Relaxed structures from a DFT study of Si2Cl6 adsorbed on Si-terminated PtSi(011) (axes b < a < c) precovered with 5.1 F per nm²

They can include metastable forms and reference structures, such as a clean host or a free molecule. Learned potentials proposed many of the starting structures, and made any amorphous part.

A slab (Cl6F8Pt48Si50), relaxed in rev-vdW-DF2 with the first 48 atoms held:
112
Lattice="13.2958 0 0 -5.9615 11.8844 0 0 0 27.5" pbc="T T F"
Si 6.135 1.099 6
Si 12.101 1.52 6
Si 1.321 4.07 6
Si 7.286 4.491 6
Si -3.494 7.041 6
Si 2.472 7.462 6
Si 4.988 10.012 6
Si -2.342 10.433 6
Pt 3.877 0.831 6.859
Pt 8.06 2.352 6.859
Pt -0.938 3.802 6.859
Pt 3.245 5.323 6.859
Pt 7.544 6.773 6.859
Pt -1.569 8.294 6.859
Pt 2.729 9.744 6.859
Pt 6.912 11.265 6.859
Pt 10.164 0.376 7.21
Pt 1.167 1.826 7.21
Pt 5.35 3.347 7.21
Pt 9.648 4.797 7.21
Pt 0.535 6.318 7.21
Pt 4.834 7.768 7.21
Pt -4.279 9.289 7.21
Pt 0.019 10.739 7.21
Si 7.906 0.108 8.069
Si 10.422 2.658 8.069
Si 3.091 3.079 8.069
Si 5.607 5.629 8.069
Si -1.723 6.051 8.069
Si 0.793 8.601 8.069
Si 6.758 9.022 8.069
Si -4.021 11.572 8.069
Si 4.608 0.151 9.099
Si 7.124 2.701 9.099
Si -0.206 3.122 9.099
Si 2.31 5.672 9.099
Si 8.275 6.093 9.099
Si -2.505 8.643 9.099
Si 3.461 9.065 9.099
Si 5.977 11.615 9.099
Pt 0.567 0.984 9.958
Pt 4.866 2.433 9.958
Pt 9.049 3.955 9.958
Pt 0.051 5.405 9.958
Pt 4.234 6.926 9.958
Pt 8.533 8.376 9.958
Pt -0.58 9.897 9.958
Pt 3.719 11.347 9.958
Pt 6.937 0.47 10.27
Pt 11.176 1.955 10.269
Pt 2.126 3.437 10.271
Pt 6.363 4.926 10.271
Pt -2.691 6.411 10.271
Pt 1.544 7.896 10.267
Pt 5.792 9.38 10.266
Pt -3.265 10.867 10.272
Si 2.853 1.294 11.084
Si 8.933 1.646 11.079
Si -1.963 4.267 11.076
Si 4.121 4.614 11.079
Si 6.522 7.236 11.078
Si -0.7 7.588 11.084
Si 1.703 10.209 11.072
Si 7.789 10.556 11.075
Si -0.453 1.206 12.287
Si 5.521 1.619 12.293
Si 8.028 4.178 12.291
Si 0.709 4.585 12.287
Si 3.214 7.14 12.284
Si 9.193 7.562 12.296
Si -1.605 10.121 12.297
Si 4.376 10.538 12.283
Pt 10.495 0.96 13.068
Pt 1.538 2.382 13.074
Pt 5.683 3.927 13.075
Pt 10.02 5.356 13.076
Pt 0.871 6.894 13.063
Pt 5.201 8.324 13.06
Pt -3.952 9.867 13.082
Pt 0.394 11.296 13.069
Pt 3.566 0.417 13.178
Pt 7.827 1.893 13.17
Pt -1.247 3.385 13.163
Pt 3.014 4.859 13.169
Pt 7.236 6.36 13.171
Pt -1.794 7.837 13.186
Pt 2.432 9.326 13.154
Pt 6.675 10.804 13.157
Si 1.291 0.145 14.106
Si 3.787 2.716 14.11
Si 9.784 3.116 14.107
Si -1.021 5.676 14.104
Si 4.968 6.087 14.105
Si 7.437 8.659 14.104
Si 0.176 9.054 14.087
Si 2.643 11.626 14.099
F 0.992 0.288 15.675
F 4.022 2.551 15.688
F 9.531 3.248 15.685
F -0.772 5.482 15.675
F 4.709 6.227 15.681
F 7.599 8.51 15.691
F 0.017 9.177 15.68
F 2.892 11.454 15.673
Cl -2.769 8.071 16.851
Cl -1.971 11.337 16.956
Si -2.088 9.599 18.049
Cl 0.655 7.228 18.263
Cl 1.395 10.486 18.472
Si 0.027 9.047 18.962
Cl -3.449 9.883 19.549
Cl -0.142 8.948 21

A slab (Cl6F8Pt48Si50), relaxed in rev-vdW-DF2 with the first 48 atoms held:
112
Lattice="13.2958 0 0 -5.9615 11.8844 0 0 0 27.5" pbc="T T F"
Si 6.135 1.099 6
Si 12.101 1.52 6
Si 1.321 4.07 6
Si 7.286 4.491 6
Si -3.494 7.041 6
Si 2.472 7.462 6
Si 4.988 10.012 6
Si -2.342 10.433 6
Pt 3.877 0.831 6.859
Pt 8.06 2.352 6.859
Pt -0.938 3.802 6.859
Pt 3.245 5.323 6.859
Pt 7.544 6.773 6.859
Pt -1.569 8.294 6.859
Pt 2.729 9.744 6.859
Pt 6.912 11.265 6.859
Pt 10.164 0.376 7.21
Pt 1.167 1.826 7.21
Pt 5.35 3.347 7.21
Pt 9.648 4.797 7.21
Pt 0.535 6.318 7.21
Pt 4.834 7.768 7.21
Pt -4.279 9.289 7.21
Pt 0.019 10.739 7.21
Si 7.906 0.108 8.069
Si 10.422 2.658 8.069
Si 3.091 3.079 8.069
Si 5.607 5.629 8.069
Si -1.723 6.051 8.069
Si 0.793 8.601 8.069
Si 6.758 9.022 8.069
Si -4.021 11.572 8.069
Si 4.608 0.151 9.099
Si 7.124 2.701 9.099
Si -0.206 3.122 9.099
Si 2.31 5.672 9.099
Si 8.275 6.093 9.099
Si -2.505 8.643 9.099
Si 3.461 9.065 9.099
Si 5.977 11.615 9.099
Pt 0.567 0.984 9.958
Pt 4.866 2.433 9.958
Pt 9.049 3.955 9.958
Pt 0.051 5.405 9.958
Pt 4.234 6.926 9.958
Pt 8.533 8.376 9.958
Pt -0.58 9.897 9.958
Pt 3.719 11.347 9.958
Pt 6.937 0.47 10.27
Pt 11.176 1.955 10.269
Pt 2.126 3.437 10.271
Pt 6.363 4.926 10.271
Pt -2.691 6.411 10.271
Pt 1.544 7.896 10.267
Pt 5.792 9.38 10.266
Pt -3.265 10.867 10.272
Si 2.853 1.294 11.083
Si 8.933 1.645 11.079
Si -1.963 4.267 11.076
Si 4.121 4.614 11.079
Si 6.522 7.236 11.078
Si -0.7 7.588 11.084
Si 1.703 10.209 11.072
Si 7.789 10.556 11.075
Si -0.453 1.206 12.286
Si 5.521 1.619 12.293
Si 8.028 4.178 12.292
Si 0.709 4.585 12.286
Si 3.214 7.139 12.284
Si 9.193 7.562 12.296
Si -1.605 10.121 12.297
Si 4.375 10.538 12.283
Pt 10.495 0.96 13.068
Pt 1.538 2.382 13.074
Pt 5.683 3.927 13.075
Pt 10.02 5.356 13.075
Pt 0.871 6.893 13.063
Pt 5.201 8.324 13.059
Pt -3.952 9.867 13.082
Pt 0.394 11.296 13.069
Pt 3.566 0.417 13.178
Pt 7.827 1.893 13.17
Pt -1.248 3.385 13.162
Pt 3.014 4.859 13.17
Pt 7.236 6.36 13.171
Pt -1.794 7.837 13.186
Pt 2.431 9.326 13.154
Pt 6.675 10.804 13.157
Si 1.29 0.145 14.106
Si 3.786 2.715 14.11
Si 9.783 3.116 14.107
Si -1.021 5.675 14.102
Si 4.968 6.087 14.106
Si 7.436 8.659 14.104
Si 0.176 9.054 14.087
Si 2.642 11.626 14.1
F 0.99 0.289 15.674
F 4.022 2.549 15.688
F 9.532 3.248 15.685
F -0.771 5.479 15.674
F 4.708 6.228 15.681
F 7.596 8.512 15.691
F 0.017 9.178 15.68
F 2.89 11.454 15.674
Cl -2.769 8.051 16.824
Cl -1.99 11.321 16.964
Si -2.105 9.573 18.04
Cl 0.639 7.206 18.263
Cl 1.376 10.464 18.478
Si 0.008 9.023 18.961
Cl -3.478 9.833 19.533
Cl -0.17 8.924 20.998

A slab (Cl6F8Pt48Si50), relaxed in rev-vdW-DF2 with the first 48 atoms held:
112
Lattice="13.2958 0 0 -5.9615 11.8844 0 0 0 27.5" pbc="T T F"
Si 6.135 1.099 6
Si 12.101 1.52 6
Si 1.321 4.07 6
Si 7.286 4.491 6
Si -3.494 7.041 6
Si 2.472 7.462 6
Si 4.988 10.012 6
Si -2.342 10.433 6
Pt 3.877 0.831 6.859
Pt 8.06 2.352 6.859
Pt -0.938 3.802 6.859
Pt 3.245 5.323 6.859
Pt 7.544 6.773 6.859
Pt -1.569 8.294 6.859
Pt 2.729 9.744 6.859
Pt 6.912 11.265 6.859
Pt 10.164 0.376 7.21
Pt 1.167 1.826 7.21
Pt 5.35 3.347 7.21
Pt 9.648 4.797 7.21
Pt 0.535 6.318 7.21
Pt 4.834 7.768 7.21
Pt -4.279 9.289 7.21
Pt 0.019 10.739 7.21
Si 7.906 0.108 8.069
Si 10.422 2.658 8.069
Si 3.091 3.079 8.069
Si 5.607 5.629 8.069
Si -1.723 6.051 8.069
Si 0.793 8.601 8.069
Si 6.758 9.022 8.069
Si -4.021 11.572 8.069
Si 4.608 0.151 9.099
Si 7.124 2.701 9.099
Si -0.206 3.122 9.099
Si 2.31 5.672 9.099
Si 8.275 6.093 9.099
Si -2.505 8.643 9.099
Si 3.461 9.065 9.099
Si 5.977 11.615 9.099
Pt 0.567 0.984 9.958
Pt 4.866 2.433 9.958
Pt 9.049 3.955 9.958
Pt 0.051 5.405 9.958
Pt 4.234 6.926 9.958
Pt 8.533 8.376 9.958
Pt -0.58 9.897 9.958
Pt 3.719 11.347 9.958
Pt 6.94 0.466 10.269
Pt 11.178 1.955 10.27
Pt 2.123 3.44 10.272
Pt 6.359 4.926 10.268
Pt -2.69 6.409 10.268
Pt 1.549 7.897 10.272
Pt 5.79 9.382 10.271
Pt -3.268 10.868 10.268
Si 2.85 1.296 11.073
Si 8.935 1.643 11.076
Si -1.961 4.266 11.078
Si 4.116 4.617 11.083
Si 6.517 7.238 11.075
Si -0.693 7.585 11.076
Si 1.707 10.207 11.084
Si 7.786 10.558 11.08
Si -0.454 1.206 12.291
Si 5.521 1.615 12.285
Si 8.028 4.174 12.285
Si 0.711 4.591 12.295
Si 3.209 7.15 12.297
Si 9.188 7.564 12.286
Si -1.602 10.117 12.285
Si 4.374 10.532 12.294
Pt 10.496 0.958 13.07
Pt 1.538 2.383 13.076
Pt 5.684 3.924 13.065
Pt 10.017 5.353 13.065
Pt 0.866 6.898 13.08
Pt 5.205 8.324 13.076
Pt -3.949 9.87 13.068
Pt 0.39 11.296 13.069
Pt 3.565 0.41 13.157
Pt 7.826 1.891 13.164
Pt -1.244 3.389 13.17
Pt 3.018 4.862 13.183
Pt 7.24 6.356 13.16
Pt -1.806 7.831 13.16
Pt 2.42 9.333 13.182
Pt 6.68 10.805 13.172
Si 1.302 0.143 14.107
Si 3.794 2.7 14.098
Si 9.782 3.115 14.104
Si -1.037 5.687 14.104
Si 4.98 6.082 14.095
Si 7.456 8.654 14.104
Si 0.142 9.06 14.102
Si 2.637 11.635 14.107
F 1.055 0.274 15.686
F 4.064 2.476 15.661
F 9.522 3.251 15.68
F -0.839 5.528 15.687
F 4.784 6.199 15.685
F 7.709 8.479 15.677
F -0.152 9.208 15.671
F 2.864 11.504 15.688
Cl 2.785 8.484 16.925
Cl 2.024 4.802 16.953
Cl 5.036 4.198 18.329
Cl 5.75 7.946 18.373
Si 3.298 5.261 18.503
Si 3.742 7.586 18.506
Cl 3.026 8.41 20.238
Cl 2.375 4.74 20.254

A slab (Cl6F8Pt48Si50), relaxed in rev-vdW-DF2 with the first 48 atoms held:
112
Lattice="13.2958 0 0 -5.9615 11.8844 0 0 0 27.5" pbc="T T F"
Si 6.135 1.099 6
Si 12.101 1.52 6
Si 1.321 4.07 6
Si 7.286 4.491 6
Si -3.494 7.041 6
Si 2.472 7.462 6
Si 4.988 10.012 6
Si -2.342 10.433 6
Pt 3.877 0.831 6.859
Pt 8.06 2.352 6.859
Pt -0.938 3.802 6.859
Pt 3.245 5.323 6.859
Pt 7.544 6.773 6.859
Pt -1.569 8.294 6.859
Pt 2.729 9.744 6.859
Pt 6.912 11.265 6.859
Pt 10.164 0.376 7.21
Pt 1.167 1.826 7.21
Pt 5.35 3.347 7.21
Pt 9.648 4.797 7.21
Pt 0.535 6.318 7.21
Pt 4.834 7.768 7.21
Pt -4.279 9.289 7.21
Pt 0.019 10.739 7.21
Si 7.906 0.108 8.069
Si 10.422 2.658 8.069
Si 3.091 3.079 8.069
Si 5.607 5.629 8.069
Si -1.723 6.051 8.069
Si 0.793 8.601 8.069
Si 6.758 9.022 8.069
Si -4.021 11.572 8.069
Si 4.608 0.151 9.099
Si 7.124 2.701 9.099
Si -0.206 3.122 9.099
Si 2.31 5.672 9.099
Si 8.275 6.093 9.099
Si -2.505 8.643 9.099
Si 3.461 9.065 9.099
Si 5.977 11.615 9.099
Pt 0.567 0.984 9.958
Pt 4.866 2.433 9.958
Pt 9.049 3.955 9.958
Pt 0.051 5.405 9.958
Pt 4.234 6.926 9.958
Pt 8.533 8.376 9.958
Pt -0.58 9.897 9.958
Pt 3.719 11.347 9.958
Pt 6.939 0.467 10.266
Pt 11.178 1.954 10.272
Pt 2.123 3.441 10.271
Pt 6.361 4.927 10.271
Pt -2.689 6.408 10.27
Pt 1.549 7.896 10.27
Pt 5.791 9.382 10.272
Pt -3.27 10.867 10.267
Si 2.849 1.296 11.072
Si 8.936 1.642 11.075
Si -1.961 4.264 11.082
Si 4.119 4.616 11.08
Si 6.518 7.238 11.078
Si -0.693 7.585 11.078
Si 1.708 10.207 11.075
Si 7.782 10.56 11.086
Si -0.458 1.207 12.298
Si 5.521 1.625 12.284
Si 8.026 4.179 12.286
Si 0.707 4.588 12.293
Si 3.215 7.147 12.291
Si 9.189 7.557 12.286
Si -1.601 10.111 12.283
Si 4.38 10.533 12.296
Pt 10.49 0.954 13.083
Pt 1.539 2.38 13.073
Pt 5.68 3.929 13.074
Pt 10.02 5.355 13.069
Pt 0.868 6.897 13.073
Pt 5.206 8.327 13.077
Pt -3.944 9.866 13.061
Pt 0.387 11.295 13.058
Pt 3.577 0.412 13.152
Pt 7.821 1.891 13.157
Pt -1.248 3.388 13.177
Pt 3.013 4.863 13.172
Pt 7.234 6.357 13.166
Pt -1.8 7.83 13.168
Pt 2.422 9.329 13.167
Pt 6.688 10.81 13.189
Si 1.327 0.138 14.101
Si 3.787 2.711 14.104
Si 9.77 3.119 14.1
Si -1.028 5.686 14.107
Si 4.969 6.087 14.109
Si 7.461 8.649 14.105
Si 0.155 9.058 14.102
Si 2.621 11.627 14.099
F 1.185 0.247 15.694
F 4.023 2.53 15.679
F 9.466 3.278 15.666
F -0.795 5.523 15.686
F 4.715 6.222 15.687
F 7.711 8.467 15.678
F -0.101 9.198 15.679
F 2.781 11.466 15.685
Cl 5.707 11.043 16.835
Cl -0.858 2.439 16.939
Si 12.129 0.745 18.06
Cl 8.649 1.558 18.468
Cl 0.525 0.315 19.123
Si 10.341 1.11 19.525
Cl 4.075 11.298 20.629
Cl 10.814 2.669 20.764

A slab (Cl6F8Pt48Si50), relaxed in rev-vdW-DF2 with the first 48 atoms held:
112
Lattice="13.2958 0 0 -5.9615 11.8844 0 0 0 27.5" pbc="T T F"
Si 6.135 1.099 6
Si 12.101 1.52 6
Si 1.321 4.07 6
Si 7.286 4.491 6
Si -3.494 7.041 6
Si 2.472 7.462 6
Si 4.988 10.012 6
Si -2.342 10.433 6
Pt 3.877 0.831 6.859
Pt 8.06 2.352 6.859
Pt -0.938 3.802 6.859
Pt 3.245 5.323 6.859
Pt 7.544 6.773 6.859
Pt -1.569 8.294 6.859
Pt 2.729 9.744 6.859
Pt 6.912 11.265 6.859
Pt 10.164 0.376 7.21
Pt 1.167 1.826 7.21
Pt 5.35 3.347 7.21
Pt 9.648 4.797 7.21
Pt 0.535 6.318 7.21
Pt 4.834 7.768 7.21
Pt -4.279 9.289 7.21
Pt 0.019 10.739 7.21
Si 7.906 0.108 8.069
Si 10.422 2.658 8.069
Si 3.091 3.079 8.069
Si 5.607 5.629 8.069
Si -1.723 6.051 8.069
Si 0.793 8.601 8.069
Si 6.758 9.022 8.069
Si -4.021 11.572 8.069
Si 4.608 0.151 9.099
Si 7.124 2.701 9.099
Si -0.206 3.122 9.099
Si 2.31 5.672 9.099
Si 8.275 6.093 9.099
Si -2.505 8.643 9.099
Si 3.461 9.065 9.099
Si 5.977 11.615 9.099
Pt 0.567 0.984 9.958
Pt 4.866 2.433 9.958
Pt 9.049 3.955 9.958
Pt 0.051 5.405 9.958
Pt 4.234 6.926 9.958
Pt 8.533 8.376 9.958
Pt -0.58 9.897 9.958
Pt 3.719 11.347 9.958
Pt 6.937 0.47 10.271
Pt 11.175 1.956 10.271
Pt 2.125 3.437 10.271
Pt 6.363 4.926 10.271
Pt -2.691 6.411 10.271
Pt 1.544 7.896 10.266
Pt 5.792 9.38 10.265
Pt -3.265 10.867 10.272
Si 2.854 1.293 11.083
Si 8.933 1.645 11.08
Si -1.963 4.267 11.078
Si 4.121 4.614 11.078
Si 6.522 7.236 11.077
Si -0.7 7.589 11.084
Si 1.702 10.209 11.071
Si 7.789 10.556 11.073
Si -0.456 1.208 12.286
Si 5.522 1.618 12.293
Si 8.029 4.178 12.292
Si 0.708 4.584 12.286
Si 3.215 7.139 12.283
Si 9.194 7.562 12.296
Si -1.605 10.12 12.298
Si 4.374 10.539 12.283
Pt 10.494 0.958 13.074
Pt 1.537 2.382 13.073
Pt 5.684 3.927 13.073
Pt 10.021 5.356 13.076
Pt 0.871 6.893 13.058
Pt 5.202 8.324 13.059
Pt -3.953 9.868 13.08
Pt 0.393 11.294 13.072
Pt 3.566 0.417 13.178
Pt 7.827 1.892 13.172
Pt -1.248 3.386 13.167
Pt 3.014 4.858 13.168
Pt 7.237 6.36 13.171
Pt -1.793 7.838 13.187
Pt 2.431 9.324 13.15
Pt 6.673 10.804 13.154
Si 1.287 0.146 14.102
Si 3.787 2.716 14.108
Si 9.783 3.116 14.109
Si -1.019 5.678 14.103
Si 4.969 6.087 14.104
Si 7.436 8.659 14.102
Si 0.181 9.05 14.098
Si 2.639 11.623 14.103
F 0.982 0.288 15.67
F 4.025 2.555 15.686
F 9.528 3.252 15.687
F -0.772 5.5 15.678
F 4.71 6.228 15.679
F 7.596 8.516 15.69
F 0.046 9.155 15.69
F 2.872 11.441 15.679
Cl -2.745 8.039 16.81
Cl -1.991 11.329 16.875
Si -2.652 9.727 17.981
Cl -4.519 10.139 18.701
Cl 0.71 8.984 18.993
Si -1.158 9.345 19.741
Cl -1.802 7.725 20.812
Cl -1.114 11.001 20.943
